Computed values

wurtzite SiGe [P63mc] by DFT (PBE) → volume 22.1 Å³ per atom
monoclinic Ni4PdIrZr2Si8 [Pm] by SCAN (remark: doubtful: it includes the strain energy of another functional's geometry) → energy of mixing from ZrPdNi2Si4 and ZrIrNi2Si4 in the Pm structure -13.53 meV/atom
epsilon-MoO3, two-dimensional crystal, 2L by DFT (PBEsol) → ionization potential 8.27 eV [experiment: MoO3 (Pnma): ionisation energy 9.5 eV]
NiCoFe, (001) slab, ≈12-Å-thick layer, indices in the ordered crystal's lattice basis by DFT (PBE) → density of states within about 0.2 eV of the Fermi level 0.924 states/eV per atom, spin polarisation near the Fermi level -67.80 %, largest spin moment on one atom 2.884 μB